formula; space group; case; theory; heat of solution of ytterbium on the niobium sublattice [eV]; heat of solution of ytterbium on the niobium sublattice at the solubility limit [eV]; relaxation volume of Yb on the Nb site [Å3]
Nb2C; P-3m1; dilute Yb impurity; r2SCAN meta-GGA; 1.58; 1.58; 5.3